Within optPBE-vdW, the point defect Sn_Se (q = 0) (next to 3 In and 1 Mg) in MgSnIn₄Se₈ (R3m) (28 atoms/cell) is found to have an average DOS within approximately ±0.4 eV of the Fermi level of 0.286 states/eV per atom.
Within r2SCAN meta-GGA, the point defect V_Rh (q = 0) in Ca₂RhZn₃ (R3̄m) (24-atom supercell, referenced to the pure elements) is found to have a formation energy E_f of 2.12 eV.